DFT results

Q: What does r2SCAN+U give for Ba2Eu2Cu2Ti2O11 (space group P4/mmm, tetragonal)?
A: The nearest neighbours (Ti–O) is 1.87 Å, the nearest neighbours (Cu–O) is 1.96 Å, the nearest neighbours (Eu–O) is 2.44 Å and the nearest neighbours (Ba–O) is 2.78 Å.

Q: What does r2SCAN+rVV10 give for Rb4Sc3PaSe8 (space group R-3m, rhombohedral)?
A: The nearest neighbours (Sc–Se) is 2.77 Å, the nearest neighbours (Pa–Se) is 2.87 Å and the nearest neighbours (Rb–Se) is 3.31 Å.

Q: What does r2SCAN give for KAg3F4 (space group Pm-3n)?
A: The nearest neighbours (Ag–F) is 2.29 Å and the nearest neighbours (K–F) is 2.81 Å.

Task: estimate the r2SCAN result for AgNi2VS4 (space group P-42m, tetragonal).
Answer: nearest neighbours (V–S) 2.21 Å, nearest neighbours (Ni–S) 2.22 Å and nearest neighbours (Ag–S) 2.55 Å